First-principles data

Compound, Symmetry, System, Method, Cleaving energy [J/m^2]
In2SeS, R3m, "two-dimensional (2D) nanosheet, number of layers: 2", PBE+D3(BJ), 0.31